Calculated properties

Compound	Space group	System	Method	Result
CaBi2O6	P-31m	-1% biaxial strain in the (0001) plane	DFT (r2SCAN)	calculated band gap 1.79 eV
GaN	P4₂/mnm	-	DFT-PBEsol	energy relative to wurtzite 56.98 meV/atom
Nb₄MoC₂N₃	P-6m2	-	AM05	cell volume per atom 10.6 Å³ per atom
Ga7AlS8	P3m1	-0.5% uniaxial strain along [11-20]	rVV10	minimum optical phonon frequency ω_min at the Γ point (imaginary modes negative) 15.27 cm^-1
RuRhCdSn	F-43m	using the RuRhZnSn cell parameters	DFT-PBEsol	electronic density of states near the Fermi level (within about 0.2 eV) 0.310 states/eV per atom; mean magnitude of the group velocity on the Fermi surface 7.206 10⁵ m/s
BaMnSO	P2₁/m	+2% (010) biaxial strain	DFT (r2SCAN)	magnetic moment per atom 0.00 μ_B/atom
SrPb₂O₂Br₂	C2/m	-	r²SCAN+rVV10	conduction-band effective mass 0.50 m₀
Ga₃Al₂P₂Sb₃	R3m	+1% (0001) biaxial strain	SCAN	calculated band gap 0.45 eV